Calculated properties

Task: estimate the rev-vdW-DF2 result for the reaction SiHOC(CH3)(CHC(CH3)(O))* → SiOC(CH3)(CHC(CH3)(O))* + H* on Rh(211) (remark: this method missed its lab check; a bond is so stretched that an adsorbate may be little more than its pieces).
Answer: transition-state energy relative to the adsorbed reactant 0.00 eV

Task: estimate the rev-vdW-DF2 result for Al–ligand bond scission in adsorbed Al(CH3CH(CH2)CH3)3Br yielding surface-bound Al(CH3CH(CH2)CH3)2Br and CH3CH(CH2)CH3 fragments on Al/Sc-terminated Al3Sc(111) (remark: this method missed its lab check).
Answer: transition-state energy relative to the adsorbed reactant 0.59 eV

Task: estimate the RPBE//rev-vdW-DF2 result for the reaction PO* → O* + P* on Al-terminated Al3Ta(110) (remark: the saddle is mainly another motion than the bond's breaking).
Answer: transition-state energy relative to the adsorbed reactant 0.21 eV

Q: What does optB88-vdW//rev-vdW-DF2 give for the bond scission of adsorbed CH3CH(CH3)O that gives CH3C(CH3)O* and H* on ruthenium (0001) (remark: the same calculation in rev-vdW-DF2 missed its lab check)?
A: The transition-state energy relative to the adsorbed reactant is 0.86 eV.

Q: What does rev-vdW-DF2 give for the elementary step cyclo[CH2CH2CH2CHCHCH]* → 1,3-CHD* + H* over Ir(111) (chd: 1,3-cyclohexadiene) (remark: this method missed its lab check)?
A: The transition-state energy relative to the adsorbed reactant is 0.58 eV.

Task: estimate the RPBE//rev-vdW-DF2 result for the bond scission of adsorbed BF3 that gives BF2* and F* on molybdenum (321).
Answer: transition-state energy relative to the adsorbed reactant 0.42 eV and saddle-point energy with respect to the gaseous reactant 0.26 eV

Task: estimate the r²SCAN+rVV10//rev-vdW-DF2 result for the conversion of Ta(NH2)Cl2* to Ta(HCl)(NH)Cl* on N-terminated ε-TaN(10-11) (remark: the same calculation in rev-vdW-DF2 missed its lab check).
Answer: transition-state energy relative to the adsorbed reactant 2.71 eV

Q: What does rev-vdW-DF2 give for the splitting of surface-bound Mo(NH)Cl4 into surface-bound MoNCl4 and one hydrogen adatom on the (001) face of beta-Mo2N terminated by molybdenum and nitrogen (remark: this method missed its lab check; only an estimate, as no saddle converged; further bonds break past the saddle)?
A: The transition-state energy relative to the adsorbed reactant is 1.67 eV.

Q: What does RPBE//rev-vdW-DF2 give for the CNH2* → NH2* + C* reaction on aluminum-terminated θ-CuAl2(001)?
A: The transition-state energy relative to the adsorbed reactant is 0.83 eV.

Task: estimate the RPBE//rev-vdW-DF2 result for the reaction Ti(HN(CH3)2)(N(CH3)2)2(NH2)(Cp)* → Ti(N(CH3)2)2(NH2)(Cp)* + HN(CH3)2* on N/Ti-terminated TiN(100) (remark: the top lies below the separated reactants or products).
Answer: transition-state energy relative to the adsorbed reactant -0.13 eV

Task: estimate the rev-vdW-DF2 result for the bond scission of adsorbed COOH that gives COH* and O* on nickel (111) (remark: this method missed its lab check).
Answer: transition-state energy relative to the adsorbed reactant 1.13 eV

Task: estimate the optB88-vdW//rev-vdW-DF2 result for the reaction CH3CH2CH2* → CH3CHCH2* + H* on Si-terminated C54-TiSi2(111) (remark: the same calculation in rev-vdW-DF2 missed its lab check).
Answer: transition-state energy relative to the adsorbed reactant 1.32 eV